Compound & System & Functional & Remark & Equilibrium charge state with EF = E_VBM of Si0.75Ge0.25 [e] & q(EF = E_CBM), Si0.75Ge0.25 [e] \\
\hline
SiO2 on Si0.75Ge0.25(110) with the in-plane lattice parameter of the Si0.75Ge0.25 fixed to that of Si & Si dangling bond (backed by three Si, a centre of the Pb family) with added O near the interface, d_int = 0.8 Å (in Si0.75Ge0.25, from interface #2) & HSE06 & one site in one model; shallow levels aren't counted; a lower structure may be missing; the passivant also bonds to other atoms; the defect moves or rebonds away from this site & 1 & 0.00 \\